| Compound | Symmetry | Case | Theory | Remark | ²⁹Si isotropic hf coupling (Axx + Ayy + Azz)/3 [MHz] | Axial component b of the ²⁹Si hyperfine tensor (A∥ = a + 2b) [MHz] |
|---|---|---|---|---|---|---|
| c-Si | - | Al substitutional paired with a Se substitutional, charge 0, spin 1/2, about C3v symmetry, nucleus: Si with 4 Si at 2.36 Å, 3.86 Å from the atom with the most spin, mean of 3 alike | HSE06 hybrid DFT | probably depends on the cell's size; the isotropic part lacks core polarization | -11.9 | -0.67 |
| 4H-SiC | P63mc | F on C's site next to Sc on Si's site, 4H polytype, charge -1, spin 1/2, on the hexagonal site of Si and the quasi-cubic site of C, about Cs symmetry, nucleus: Si with 3 C at 1.87 to 1.94 Å, 2.84 Å from the atom with the most spin, mean of 2 alike | HSE06 hybrid DFT | the isotropic part lacks core polarization | -249 | -26.4 |
| α-quartz SiO₂ | - | S substituting for O paired with a vacant O site, charge -1, spin 1/2, about C1 symmetry, nucleus: Si with 3 O at 1.66 to 1.68 Å and 1 Si at 2.37 Å, 2.37 Å from the atom with the most spin | HSE06 hybrid DFT | a lower, rearranged state exists; the isotropic part lacks core polarization | -500 | -26.5 |
| sinoite (Si₂N₂O) | - | C substituting for N paired with P substituting for Si, charge -1, spin 1/2, about C1 symmetry, nucleus: Si with 1 O at 1.63 Å and 3 N at 1.71 to 1.74 Å, 3.0 Å from the atom with the most spin | DD-PBE0 on HSE06 geometries | this charge is never the stable one; the isotropic part lacks core polarization | -25.2 | -1.86 |
| 2H-AlN | - | Si substituting for Al paired with Zr substituting for Al, charge +1, spin 1/2, about C1 symmetry, nucleus: Si with 4 N at 1.73 to 1.79 Å, part of the defect, 3.25 Å from the atom with the most spin | DD-PBE0 on HSE06 geometries | the isotropic part lacks core polarization | -34.7 | -1.90 |
| beta-Si₃N₄ | - | Hf substituting for Si paired with P substituting for Si, charge 0, spin 1/2, about C1 symmetry, nucleus: Si with 4 N at 1.68 to 1.76 Å, 2.93 Å from the atom with the most spin | r2SCAN on HSE06 geometries | this charge is never the stable one; the isotropic part lacks core polarization | -0.35 | -3.43 |
| zinc-blende SiGe | F-43m | S on Si's site, an ordered alloy, charge +1, spin 1/2, about Td symmetry, nucleus: Si with 4 Ge at 2.40 to 2.41 Å, 5.97 Å from the atom with the most spin, mean of 12 alike | r2SCAN on HSE06 geometries | the isotropic part lacks core polarization | -13.6 | -0.70 |
| HfSiO4 | I41/amd | Sn on Hf's site, charge +1, spin 1/2, about C1 symmetry, nucleus: Si with 4 O at 1.60 to 1.66 Å, 1.66 Å from the atom with the most spin | r2SCAN on HSE06 geometries | the isotropic part lacks core polarization | 20.8 | -0.66 |